Computed values

| Crystal | Functional | Remark | log10 k_des (s⁻¹) at 200 °C | log10 k_des (s⁻¹) at 300 °C | log10 k_des (s⁻¹) at 400 °C |
|---|---|---|---|---|---|
| C2H4 adsorbed on Mo(111) | detailed balance with unit sticking on rev-vdW-DF2 | this method missed its lab check on binding energies | 0.1 | 2.9 | 4.9 |